Calculated properties

a-InGaZnO₄ cooled at a rate of 270 × 10¹² K/s, Zn atom (bonded to 4 O at 1.93 to 2.04 Å), no defects, quench #1; HSE06 on r²SCAN geometries (remark: such values missed their lab check; a learned potential made the glass); ⁶⁷Zn NQCC (C_Q) -24.3 MHz
SiO₂ glass of ordinary density modelled by the bond-switching method, reaction Si-O + H2O → Si-OH + H-O of one molecule with one Si-O bond, site selected as typical, Si–O distance 1.62 Å, first shell of 4 O for the attacked Si and 2 Si for the leaving O, Si–O–Si = 157°; r²SCAN on r²SCAN+rVV10 geometries (remark: not checked against measurements; the glass is a bond-switching model); energy of the pre-reaction complex relative to the gas-phase molecule and the bare glass -0.21 eV
diamond cubic Si, beryllium interstitial, overall spin moment 0 μB when the defect charge is +2, 1 μB when it is +1; HSE; mass-weighted lattice relaxation ΔQ between the +2 and +1 charge states 3.81 amu^½ Å; largest atom displacement on changing charge state, +2/+1 1.18 angstrom
bond scission of adsorbed MoO(OH)I₂ that gives MoO₂I₂* and H* on molybdenum (110); optB88-vdW//rev-vdW-DF2 (remark: the same calculation in rev-vdW-DF2 missed its lab check); forward activation barrier from the adsorbed reactant 0.64 eV
Ru(0001): cyclo[C(C)CHCHC(CC)CHCH]* → cyclo[C(C)CCHC(CC)CHCH]* + H*; harmonic transition-state theory on optB88-vdW//rev-vdW-DF2 (remark: the same calculation in rev-vdW-DF2 missed its lab check on barriers); log10 of the forward rate constant in s⁻¹ at 200 °C 3.7; log10 of the forward rate constant in s⁻¹ at 300 °C 5.4; log10 of the forward rate constant in s⁻¹ at 400 °C 6.7; log10 of the reverse rate constant in s⁻¹ at 300 °C, per site at unit coverages 8.1
amorphous Si₃N₄, surface groups: 4.3 NH₂/nm² + 4.3 NH/nm², reaction [C5HF6O2]* + MoCl5 → Cl* + [C5HF6O2]MoCl4 at a full inhibitor layer of hexafluoroacetylacetone (enol) (bound by Hhfac + NH2* → C5HO2F6* + NH3; 1.7 per nm²), less one molecule per cell,, 1.16 nm² supercell, gas pressure 10 Pa; transition-state theory on rev-vdW-DF2//r²SCAN+rVV10 (remark: not checked against measurements; a higher saddle may lie on the way; its edge-sharing tetrahedra may be unusually reactive; one patch of a glass that a learned potential made; other bonds change too; the slab has a lower form; with estimated vibrations); common logarithm of the forward reaction rate coefficient (per second, from the adsorbed state) at 400 °C -2.1